DFT results

Within r²SCAN, Ba2PdO2F2 (space group I4/mmm) is found to have a reflectance at a wavelength of 450 nm of 15 %, a reflectance at a wavelength of 550 nm of 11 %, a reflectance at a wavelength of 633 nm of 9 % and a reflectance at a wavelength of 650 nm of 8 %.

CaY2SnC (space group P4/mmm) was studied in r²SCAN, where its nearest-neighbour bond length d(Y–C) equals 2.45 angstrom, its nearest-neighbour bond length d(Ca–C) equals 2.47 angstrom and its nearest-neighbour bond length d(Ca–Sn) equals 3.47 angstrom.

MgAuGa2 (space group Cmcm) was studied in r²SCAN (remark: metallic, and in good metals electrons carry most of the heat), where its ratio of bulk to shear moduli (K/G) equals 3.07, its speed of sound (longitudinal) equals 3.85 km/s, its v_t equals 1.83 km/s, its Debye-averaged speed of sound equals 2.06 km/s, its Θ_D equals 235 K and its amorphous limit of the lattice thermal conductivity equals 0.61 W m-1 K-1.

NbAu4Zn (space group P4/mmm) was studied in r²SCAN, where its shear modulus equals 34.6 GPa, its tensile modulus equals 96.6 GPa, its Poisson's ratio (μ) equals 0.40, its theoretical density equals 15.5 g/cm^3, its K equals 156 GPa and its universal anisotropy equals 1.3.